crystal; system; functional; electron affinity (EA) [eV]
schiavinatoite (BNbO4); (110) surface plane, thickness t = 6.7 Å; PBE; 5.13